- MnCo2Al in Fm-3m, Zn substituting for Mn, 1 in 8: TM (remark: doubtful: it includes the strain energy of another functional's geometry) substitution energy 1.0 eV